DFT results

Cd2ZnTe3 (space group No. 9) was studied in HSE06 with spin-orbit coupling where it matters, averaged at 300 K, over all directions, where its average hole effective mass (HSE06) equals 0.50 m_0.
LiMgAlS3 (space group No. 9) was studied in G0W0@r2SCAN, where its theoretical minimum direct band gap (G0W0+SOC) equals 5.87 eV and its theoretical difference between the direct and fundamental band gaps (G0W0+SOC) equals 0.00 eV.